Simulation summary

With DD-PBE0 on HSE06 geometries, we obtain for H_i in rutile TiO2 [P4_2/mnm, no. 136] (charge 0, spin 1/2, about C1 symmetry, nucleus: Ti with 6 O at 1.90 to 2.01 Å, 3.56 Å from the atom with the most spin) (remark: hardly checked against measurements for such a metal; the orbital term is left out, and may be large) an axial ⁴⁷Ti hyperfine coupling b (A∥ = a + 2b) of -0.53 MHz.